When an O(i) center in TiAlN2 (I41/amd) (O takes a site of N and pushes that atom out, under 1 bar of O2, if no compound forms) is calculated with r²SCAN+rVV10 on rescaled r²SCAN geometries (remark: not checked against measurements), the common logarithm of the equilibrium O-to-host atom ratio in solid solution at 100 °C is -11.3, the common logarithm of the equilibrium O-to-host atom ratio in solid solution at 400 °C is -8.4 and the common logarithm of the equilibrium O-to-host atom ratio in solid solution at 800 °C is -7.0.

We ran r2SCAN meta-GGA on an O(i) center in tantalum nitride (P-62m) (under 1 bar of O2, if no compound forms) (remark: not checked against measurements; beyond the dilute limit, so only a formal value) and found that its common logarithm of the equilibrium O-to-host atom ratio in solid solution at 100 °C is 25.9, its common logarithm of the equilibrium O-to-host atom ratio in solid solution at 400 °C is 12.0 and its common logarithm of the equilibrium O-to-host atom ratio in solid solution at 800 °C is 5.5.

We ran r2SCAN meta-GGA on O trapped at a vacancy in gold (Fm-3m) (vacancies in equilibrium, under 1 bar of O2, if no compound forms) (remark: not checked against measurements) and found that its common logarithm of the equilibrium O-to-host atom ratio in solid solution at 100 °C is -20.0, its common logarithm of the equilibrium O-to-host atom ratio in solid solution at 400 °C is -12.6 and its common logarithm of the equilibrium O-to-host atom ratio in solid solution at 800 °C is -9.0.